HISS run on sinoite (disilicon dinitride oxide), H at an interstitial site, total magnetization (μB): 0 for q = +1, 1 for q = 0 (remark: a lower electronic state was found; one charge is never the lowest (negative U); the carrier changes its orbital on the way; one vibration describes it poorly; such barriers missed their lab check, and real ones can be far lower) finished: hole capture barrier E_b (classical, CCD, initial charge state q = 0) = 0.08 eV
HSE06 run on 4H-SiC (P63mc), vacancy of C, on the quasi-cubic site of C, net spin 0 μB at charge 0 and 1 μB at charge -1 (remark: one charge is never the lowest (negative U); the carrier changes its orbital on the way; from an extrapolated curve; such barriers missed their lab check, and real ones can be far lower) finished: electron capture barrier E_b (classical, CCD, initial charge state q = 0) = 0.02 eV, hole capture barrier E_b (classical, CCD, initial charge state q = -1) = 2.46 eV
HSE06 run on beta-trisilicon tetranitride (P6_3/m, #176), Fe at an interstitial site, total magnetization (μB): 3 for q = +1, 2 for q = 0 (remark: such barriers missed their lab check, and real ones can be far lower) finished: electron capture barrier E_b (classical, CCD, initial charge state q = +1) = 0.17 eV, Marcus barrier height for electron trapping at the defect with charge +1 = 0.14 eV
DD-r2SCAN run on zincite (zinc monoxide), N replacing O, total magnetization (μB): 2 for q = +3, 1 for q = +2 (remark: one charge is never the lowest (negative U); from an extrapolated curve; such barriers missed their lab check, and real ones can be far lower) finished: electron capture barrier E_b (classical, CCD, initial charge state q = +3) = 0.07 eV
HISS run on indium gallium zinc oxide (InGaZnO4) (P2/m, #10), N at an interstitial site, cation-ordered cell, M = 0 μB at charge +5, M = 1 μB at charge +4 (remark: one charge is never the lowest (negative U); an unsure charge correction; such barriers missed their lab check, and real ones can be far lower) finished: electron capture barrier E_b (classical, CCD, initial charge state q = +5) = 1.14 eV, Marcus barrier height for electron trapping at the defect with charge +5 = 0.31 eV, hole capture barrier E_b (classical, CCD, initial charge state q = +4) = 0.20 eV, ΔE_b for h⁺ capture (Marcus), initial charge state +4 = 0.16 eV
HSE06 run on monoclinic zirconium(IV) oxide (P2_1/c, #14), Mo replacing Zr, total magnetization (μB): 1 for q = +1, 2 for q = 0 (remark: such barriers missed their lab check, and real ones can be far lower) finished: electron capture barrier E_b (classical, CCD, initial charge state q = +1) = 0.57 eV, Marcus barrier height for electron trapping at the defect with charge +1 = 0.61 eV
r²SCAN run on diamond cubic Si (Fd-3m), interstitial C next to interstitial H, net spin 0 μB at charge +1 and 1 μB at charge 0 (remark: such barriers missed their lab check, and real ones can be far lower) finished: hole capture barrier E_b (classical, CCD, initial charge state q = 0) = 0.05 eV
HSE06 run on m-hafnium(IV) oxide, Hg replacing Hf, μ_tot(q = -3) = 1 μB, μ_tot(q = -4) = 0 μB, q = -3 in a metastable atomic configuration (remark: one charge is never the lowest (negative U); it has rearranged away from the named sites; the host also self-traps holes; such barriers missed their lab check, and real ones can be far lower) finished: hole capture barrier E_b (classical, CCD, initial charge state q = -4) = 2.29 eV, ΔE_b for h⁺ capture (Marcus), initial charge state -4 = 1.01 eV
HISS run on alpha-quartz silicon(IV) oxide (P3_221, #154), Y replacing Si, total magnetization (μB): 1 for q = 0, 0 for q = -1 (remark: it has rearranged away from the named sites; one vibration describes it poorly; the carrier changes its orbital on the way; from an extrapolated curve; such barriers missed their lab check, and real ones can be far lower) finished: hole capture barrier E_b (classical, CCD, initial charge state q = -1) = 0.18 eV
HSE06 run on zinc-blende GaAs (F-43m), vacancy of Ga, net spin 1 μB at charge -2 and 0 μB at charge -3 (remark: such barriers missed their lab check, and real ones can be far lower) finished: electron capture barrier E_b (classical, CCD, initial charge state q = -2) = 0.10 eV
r²SCAN run on cubic gallium monophosphide, Au replacing Ga, total magnetization (μB): 3 for q = +1, 2 for q = 0 (remark: the spin is unsure; a lower electronic state was found; one charge would lose its carrier to a band; such barriers missed their lab check, and real ones can be far lower) finished: hole capture barrier E_b (classical, CCD, initial charge state q = 0) = 0.05 eV, ΔE_b for h⁺ capture (Marcus), initial charge state 0 = 0.05 eV
HSE06 run on wurtzite gallium mononitride (P6_3mc, #186), B replacing Ga next to the Ga vacancy, total magnetization (μB): 1 for q = -2, 0 for q = -3 (remark: the carrier changes its orbital on the way; such barriers missed their lab check, and real ones can be far lower) finished: electron capture barrier E_b (classical, CCD, initial charge state q = -2) = 0.01 eV, Marcus barrier height for electron trapping at the defect with charge -2 = 0.02 eV, ΔE_b for h⁺ capture (Marcus), initial charge state -3 = 0.96 eV
r²SCAN run on hexagonal La2O3 (P-3m1), vacancy of O, on the O site with 4 La neighbours at a mean 2.39 Å, net spin 1 μB at charge -1 and 2 μB at charge -2, in a metastable form at charge -1 (remark: one charge is never the lowest (negative U); the spin is unsure; a real capture probably passes through an excited state; such barriers missed their lab check, and real ones can be far lower) finished: electron capture barrier E_b (classical, CCD, initial charge state q = -1) = 0.08 eV
r²SCAN run on monoclinic gallium sesquioxide, Te replacing O, O site in a shell of 4 Ga, mean radius 2.01 Å, charge states +6 and +5 with net moments of 0 μB and 1 μB respectively, the +5 state being metastable (remark: it has rearranged away from the named sites; the same atoms are lower as another defect; one charge is never the lowest (negative U); an unsure charge correction; the host also self-traps holes; such barriers missed their lab check, and real ones can be far lower) finished: hole capture barrier E_b (classical, CCD, initial charge state q = +5) = 0.15 eV
r²SCAN run on zinc-blende Si0.5Ge0.5, Pt replacing Si, ordered compound, not a random alloy, M_tot(q = 0) = 2 μB, M_tot(q = -1) = 1 μB (remark: the same atoms are lower as another defect; the spin is unsure; a lower electronic state was found; the carrier changes its orbital on the way; from an extrapolated curve; such barriers missed their lab check, and real ones can be far lower) finished: electron capture barrier E_b (classical, CCD, initial charge state q = 0) = 0.02 eV, hole capture barrier E_b (classical, CCD, initial charge state q = -1) = 0.28 eV
DD-r2SCAN run on w-aluminium nitride, Be replacing Al next to the Al vacancy, μ_tot(q = +1) = 1 μB, μ_tot(q = 0) = 0 μB, q = 0 in a metastable atomic configuration (remark: the same atoms are lower as another defect; from an extrapolated curve; such barriers missed their lab check, and real ones can be far lower) finished: hole capture barrier E_b (classical, CCD, initial charge state q = 0) = 0.81 eV